Calculations on tetragonal NaZnAs in P4/nmm, no. 129 with PBEsol (remark: without LO-TO splitting) yield a highest zone-center phonon of 226 cm-1.
With PBEsol, we obtain for alpha-BeSO4 a long-wavelength refractive index (mean over directions) of 1.554 and a birefringence (extraordinary less ordinary index) of 0.008.